AlN (F-43m), neutral hydrogen interstitial (H_i), 54-atom cell, Al-rich | PBE+D3(BJ) (remark: doubtful: it includes the strain energy of another functional's geometry) | formation energy E_f: 3.0 eV
Ga2AlPAs2 (P3m1), (11-20) surface plane, 7.9 Å film | PBEsol+D3 (remark: doubtful: it includes the strain energy of another functional's geometry) | surface energy γ: 1.0 J/m2